According to harmonic transition-state theory on optB88-vdW//rev-vdW-DF2, the reaction Al(C2H5)2* + RuCl2(CO)3* → Al(C2H5)2Cl* + RuCl(CO)3* on Al/Ru-terminated RuAl(110) (remark: the same calculation in rev-vdW-DF2 missed its lab check on barriers; a much lower path may exist; only an estimate, as no saddle converged) has a log10 of the forward rate coefficient in s⁻¹ per surface site at 200 °C, for unit coverages of the reactants of 0.7, a log10 of the forward rate coefficient in s⁻¹ per surface site at 300 °C, for unit coverages of the reactants of 2.8, a log10 of the forward rate coefficient in s⁻¹ per surface site at 400 °C, for unit coverages of the reactants of 4.2 and a log10 of the backward rate constant in site⁻¹ s⁻¹ at 300 °C and unit coverages of -3.3. At the harmonic transition-state theory on RPBE//rev-vdW-DF2 level, the reaction Al(CH3)3* + ZrI4* → Al(CH3)3I* + ZrI3* on Al-terminated D023-ZrAl3(110) (remark: close to its periodic image, so may depend on the cell's size; the path's real top is probably higher; only an estimate, as no saddle converged) shows a log10 of the forward rate coefficient in s⁻¹ per surface site at 200 °C, for unit coverages of the reactants of -10.1, a log10 of the forward rate coefficient in s⁻¹ per surface site at 300 °C, for unit coverages of the reactants of -6.3 and a log10 of the forward rate coefficient in s⁻¹ per surface site at 400 °C, for unit coverages of the reactants of -3.7. At the harmonic transition-state theory on optB88-vdW//rev-vdW-DF2 level, the reaction Ta(NH2)(Cp)* → TaCp(NH)* + H* on N-terminated ε-TaN(10-11) (remark: the same calculation in rev-vdW-DF2 missed its lab check on barriers; the barrier may be too low, as DFT didn't follow the whole path) shows a log10(k1/s⁻¹), forward step, T = 200 °C of 9.3, a log10(k1/s⁻¹), forward step, T = 300 °C of 9.9, a log10(k1/s⁻¹), forward step, T = 400 °C of 10.4 and a log10 of the backward rate constant in site⁻¹ s⁻¹ at 300 °C and unit coverages of -0.5. According to harmonic transition-state theory on r2SCAN+rVV10//rev-vdW-DF2, the reaction HCOOH* → CHOH* + O* on Ru(10-15) precovered with 1.2 DMPD per nm² (1.69 nm² cell, dmpd: 2,4-dimethylpentadienyl) (remark: the same calculation in rev-vdW-DF2 missed its lab check on clean surfaces' barriers) has a log10(k1/s⁻¹), forward step, T = 200 °C of 4.0, a log10(k1/s⁻¹), forward step, T = 300 °C of 5.6, a log10(k1/s⁻¹), forward step, T = 400 °C of 6.7 and a log10 of the backward rate constant in site⁻¹ s⁻¹ at 300 °C and unit coverages of -1.7. At the harmonic transition-state theory on optB88-vdW//rev-vdW-DF2 level, the dissociation of adsorbed CH3CH2I into adsorbed C2H5 and I on Mo(110) at an EtCp precoverage of 2.3 nm⁻² (supercell area of 1.75 nm²) (remark: the same calculation in rev-vdW-DF2 missed its lab check on clean surfaces' barriers; the barrier may be too high, as the path starts above the reactants' lowest state; the barrier may be too low, as DFT didn't follow the whole path) shows a log10(k1/s⁻¹), forward step, T = 200 °C of 9.5, a log10(k1/s⁻¹), forward step, T = 300 °C of 10.1, a log10(k1/s⁻¹), forward step, T = 400 °C of 10.6 and a log10 of the backward rate constant in site⁻¹ s⁻¹ at 300 °C and unit coverages of -4.7. At the harmonic transition-state theory on rev-vdW-DF2 level, the reaction Co(acac)3* → Co(acac)2* + acac* on Co/Si-terminated CoSi2(110) (acac: acetylacetonate) (remark: this method missed its lab check on barriers; DFT didn't follow the whole path) shows a log10(k1/s⁻¹), forward step, T = 200 °C of 6.7, a log10(k1/s⁻¹), forward step, T = 300 °C of 8.0, a log10(k1/s⁻¹), forward step, T = 400 °C of 9.0, a log10 of the backward rate constant in site⁻¹ s⁻¹ at 300 °C and unit coverages of -10.8 and a log10 γ at 300 °C, γ = reaction probability per gas-surface collision of 0.0. According to harmonic transition-state theory on rev-vdW-DF2, the reaction SiH3N(CH3)2* → SiH2N(CH3)2* + H* on Si-terminated IrSi(011) (axes b < a < c) precovered with 5.1 F per nm² (1.57 nm² cell) (remark: this method missed its lab check on clean surfaces' barriers; it may split as it lands; only an estimate, as no saddle converged; may be too fast, as any rise to the separated fragments isn't counted) has a log10(k1/s⁻¹), forward step, T = 200 °C of 10.8, a log10(k1/s⁻¹), forward step, T = 300 °C of 11.1 and a log10(k1/s⁻¹), forward step, T = 400 °C of 11.4. At the harmonic transition-state theory on RPBE//rev-vdW-DF2 level, the reaction Si3H8* → SiH3SiH2SiH2* + H* on Si-terminated C54-TiSi2(111) precovered with 3.9 (Cp) per nm² (supercell area of 1.82 nm²) (remark: it may split as it lands; the layer has a lower arrangement that the search missed; the barrier may be too high, as the path starts above the reactants' lowest state; the barrier may be too low, as DFT didn't follow the whole path; the reactant is unbound in this method, so this means little) shows a log10(k1/s⁻¹), forward step, T = 200 °C of -16.3, a log10(k1/s⁻¹), forward step, T = 300 °C of -11.4 and a log10(k1/s⁻¹), forward step, T = 400 °C of -8.0. According to harmonic transition-state theory on r2SCAN+rVV10//rev-vdW-DF2, SiI4_ads → SiI3_ads + I_ads on silicon-terminated Mo5Si3(110) (remark: the same calculation in rev-vdW-DF2 missed its lab check on barriers; the barrier may be too low, as DFT didn't follow the whole path; it probably has a faster way to split) has a log10(k1/s⁻¹), forward step, T = 200 °C of 8.6, a log10(k1/s⁻¹), forward step, T = 300 °C of 9.3, a log10(k1/s⁻¹), forward step, T = 400 °C of 9.8, a log10 of the backward rate constant in site⁻¹ s⁻¹ at 300 °C and unit coverages of 4.6 and a log10 γ at 300 °C, γ = reaction probability per gas-surface collision of 0.0. At the harmonic transition-state theory on RPBE//rev-vdW-DF2 level, the reaction Rh(acac)(cod)* → Rh(CH3C(O)CHC(CH2)O)(cod)* + H* on Rh(211) precovered with 4.5 Si per nm² (1.78 nm² cell, acac: acetylacetonate, cod: 1,5-cyclooctadiene) (remark: may be too fast, as any rise to the separated fragments isn't counted) shows a log10(k1/s⁻¹), forward step, T = 200 °C of 6.4, a log10(k1/s⁻¹), forward step, T = 300 °C of 7.5, a log10(k1/s⁻¹), forward step, T = 400 °C of 8.3 and a log10 γ at 300 °C, γ = reaction probability per gas-surface collision of -11.1. At the harmonic transition-state theory on rev-vdW-DF2 level, the reaction SiH3N(CH3)2* → SiH2N(CH3)2* + H* on Si-terminated Mo3Si(110) precovered with 3.0 CO per nm² (1.35 nm² cell) (remark: this method missed its lab check on clean surfaces' barriers; may be too fast, as any rise to the separated fragments isn't counted) shows a log10(k1/s⁻¹), forward step, T = 200 °C of 12.4, a log10(k1/s⁻¹), forward step, T = 300 °C of 12.6, a log10(k1/s⁻¹), forward step, T = 400 °C of 12.7 and a log10 of the probability of reaction per impinging gas molecule at 300 °C, provided the layer does not block it of 0.0. At the harmonic transition-state theory on rev-vdW-DF2 level, the reaction Al(C2H5)3* → Al(C2H5)2* + C2H5* on Al-terminated θ-CuAl2(001) precovered with 1.1 iPr-amd per nm² (1.83 nm² cell, iPr-amd: N,N'-diisopropylacetamidinate) (remark: this method missed its lab check on clean surfaces' barriers; the surface itself rearranges; the layer rearranges into a higher form than its reference, and a lower one may exist; no saddle was found on the path; may be too fast, as any rise to the separated fragments isn't counted) shows a log10(k1/s⁻¹), forward step, T = 200 °C of 11.4, a log10(k1/s⁻¹), forward step, T = 300 °C of 11.6 and a log10(k1/s⁻¹), forward step, T = 400 °C of 11.9. According to harmonic transition-state theory on r2SCAN+rVV10//rev-vdW-DF2, splitting of an adsorbed CH species into atomic C and atomic H, both adsorbed on Ir(100) (remark: the same calculation in rev-vdW-DF2 missed its lab check on barriers) has a log10(k1/s⁻¹), forward step, T = 200 °C of 3.3, a log10(k1/s⁻¹), forward step, T = 300 °C of 5.0, a log10(k1/s⁻¹), forward step, T = 400 °C of 6.3 and a log10 of the backward rate constant in site⁻¹ s⁻¹ at 300 °C and unit coverages of 4.1. According to harmonic transition-state theory on r2SCAN+rVV10//rev-vdW-DF2, the reaction CuO(iPr-amd)* → CuO* + iPr-amd* on Cu(111) (iPr-amd: N,N'-diisopropylacetamidinate) (remark: the same calculation in rev-vdW-DF2 missed its lab check on barriers; the saddle has no imaginary mode on a rigid slab) has a log10(k1/s⁻¹), forward step, T = 200 °C of 3.7, a log10(k1/s⁻¹), forward step, T = 300 °C of 5.3, a log10(k1/s⁻¹), forward step, T = 400 °C of 6.4 and a log10 of the backward rate constant in site⁻¹ s⁻¹ at 300 °C and unit coverages of 11.8. At the harmonic transition-state theory on r2SCAN+rVV10//rev-vdW-DF2 level, the reaction HfCp(NH)Cl3* + H* → HfCp(NH)Cl2* + HCl* on Hf/N-terminated HfN(100) (remark: the same calculation in rev-vdW-DF2 missed its lab check on barriers; only an estimate, as no saddle converged; a reactant or product has no intact minimum) shows a log10 of the forward rate coefficient in s⁻¹ per surface site at 200 °C, for unit coverages of the reactants of -27.1, a log10 of the forward rate coefficient in s⁻¹ per surface site at 300 °C, for unit coverages of the reactants of -20.0 and a log10 of the forward rate coefficient in s⁻¹ per surface site at 400 °C, for unit coverages of the reactants of -15.0. At the harmonic transition-state theory on rev-vdW-DF2 level, the elementary step SiH2I2* → SiHI2* + H* on the Ni/Si-terminated NiSi(111) surface precovered by 1.9 acac nm⁻² (1.54 nm² cell, acac: acetylacetonate) (remark: this method missed its lab check on clean surfaces' barriers; a lower path may have been missed; the saddle is mainly another motion than the bond's breaking) shows a log10(k1/s⁻¹), forward step, T = 200 °C of 11.3, a log10(k1/s⁻¹), forward step, T = 300 °C of 11.5, a log10(k1/s⁻¹), forward step, T = 400 °C of 11.6, a log10 of the backward rate constant in site⁻¹ s⁻¹ at 300 °C and unit coverages of 1.8 and a log10 of the probability of reaction per impinging gas molecule at 300 °C, provided the layer does not block it of -0.6.